When the (334) symmetrical tilt boundary (Σ = 17, [1-10] axis) in f.c.c. Al is calculated with DFT-r2SCAN, the smallest distance between two Al atoms is 2.68 Å. We ran DFT-r2SCAN on the Σ9 (114)[1-10] symmetric tilt grain boundary in CsCl-type RuAl and found that its smallest distance between two Al atoms is 2.73 Å, its shortest aluminum-ruthenium distance is 2.41 Å and its smallest distance between two Ru atoms is 2.56 Å. When the Σ3 (22-1)/(001)[1-10] asymmetric tilt grain boundary of CsCl-structured RhAl is calculated with DFT-r2SCAN, the smallest distance between two Al atoms is 2.73 Å, the shortest aluminum-rhodium distance is 2.44 Å and the smallest distance between two Rh atoms is 2.78 Å. We ran DFT-r2SCAN on the Σ19 (331)[1-10] symmetric tilt grain boundary in CsCl-type NiAl (remark: a lower structure may exist) and found that its smallest distance between two Al atoms is 2.57 Å, its shortest aluminum-nickel distance is 2.32 Å and its smallest distance between two Ni atoms is 2.32 Å. We ran DFT-r2SCAN on the Σ13 (510)[001] symmetric tilt grain boundary in CsCl-type IrAl and found that its smallest distance between two Al atoms is 2.58 Å, its shortest aluminum-iridium distance is 2.47 Å and its smallest distance between two Ir atoms is 2.60 Å. We ran DFT-r2SCAN on scandium trialuminide (Al3Sc) in Pm-3m (L12 structure, in tension along [111], other stresses relaxed) and found that its smallest aluminum–aluminum separation at maximum stress between atoms that were neighbours at zero strain is 2.84 Å, its length of the longest original Al–Al bond at the stress maximum is 3.27 Å, its min. Al-Sc distance at max. stress (neighbors defined at zero strain) is 2.84 Å and its d_max(Al–Sc) at peak stress over pairs that are neighbors at zero strain is 3.27 Å.